harmonic transition-state theory on rev-vdW-DF2 predicts that Br transfer to the surface (NbBr5* → NbBr4* + Br*) on the Si-terminated NbSi2(10-12) slab with a preadsorbed H layer of 9.8 atoms nm⁻² (1.53 nm² surface supercell) (remark: this method missed its lab check on clean surfaces' barriers; the surface itself rearranges; the layer rearranges into a higher form than its reference, and a lower one may exist; may be too fast, as any rise to the separated fragments isn't counted) has a log10(s_r) at 300 °C, with s_r the reactive sticking coefficient without blocking by the layer of 0.0.
harmonic transition-state theory on rev-vdW-DF2 predicts that the decomposition of surface-bound MoO2Br2 to surface-bound MoOBr2 and O on Mo(321) with 5.4 coadsorbed Al atoms per nm² (1.11 nm² surface supercell) (remark: this method missed its lab check on clean surfaces' barriers; may be too fast, as any rise to the separated fragments isn't counted) has a base-10 logarithm of the reactive sticking coefficient at 300 °C of 0.0.
harmonic transition-state theory on RPBE//rev-vdW-DF2 predicts that HCOOH* → HCOO* + H* on Rh(211) precovered with 1.7 hfac nm⁻² (1.78 nm² cell, hfac: hexafluoroacetylacetonate) (remark: the layer has a lower arrangement that the search missed; the search may have missed a lower arrangement of the layer; any barrier to entering the layer is left out) has a log10(s_r) at 300 °C, with s_r the reactive sticking coefficient without blocking by the layer of -5.9.
harmonic transition-state theory on RPBE//rev-vdW-DF2 predicts that the reaction Ru(C2H5)Cp(CO)2* → Ru(C2H5)(CO)2* + (Cp)* on Ru(10-15) precovered with 8.9 O per nm² (1.69 nm² surface supercell) (remark: the layer has a lower arrangement that the search missed; the layer rearranges into a higher form than its reference, and a lower one may exist; the search may have missed a lower arrangement of the layer; DFT didn't follow the whole path; may be too fast, as any rise to the separated fragments isn't counted) has a log10(s_r) at 300 °C, with s_r the reactive sticking coefficient without blocking by the layer of -28.5.
harmonic transition-state theory on optB88-vdW//rev-vdW-DF2 gives the decomposition of surface-bound IrCl3 to surface-bound IrCl2 and Cl on Ir(111) with 7.8 coadsorbed Si atoms per nm² (1.03 nm² surface supercell) (remark: the same calculation in rev-vdW-DF2 missed its lab check on clean surfaces' barriers; the surface itself rearranges; may be too fast, as any rise to the separated fragments isn't counted) a base-10 logarithm of the reactive sticking coefficient at 300 °C of 0.0.
harmonic transition-state theory on RPBE//rev-vdW-DF2 gives CO2* → CO* + O* on Si-terminated tetragonal MoSi2(112) with 7.3 O/nm² preadsorbed (1.24 nm² surface supercell) (remark: the layer has a lower arrangement that the search missed; the surface itself rearranges; counts from the reactant's rearranged layer; the top may be too high, as its layer is in a higher form than the reactant's; may include a further rebuilding of the surface; any barrier to entering the layer is left out; only an estimate, as no saddle converged) a log10(s_r) at 300 °C, with s_r the reactive sticking coefficient without blocking by the layer of -14.1.
harmonic transition-state theory on rev-vdW-DF2 gives the reaction Sc(Me-amd)Cp2* → Sc(Me-amd)(Cp)* + (Cp)* on Al/Sc-terminated Al3Sc(111) precovered with 6.9 H per nm² (2.03 nm² cell, Me-amd: N,N'-dimethylacetamidinate) (remark: this method missed its lab check on clean surfaces' barriers; the search may have missed a lower arrangement of the layer; the barrier may be far too high, as the top wasn't joined to the reactant; any barrier to entering the layer is left out; no saddle, as the path falls straight to the products; may be too fast, as any rise to the separated fragments isn't counted) a log10(s_r) at 300 °C, with s_r the reactive sticking coefficient without blocking by the layer of -5.7.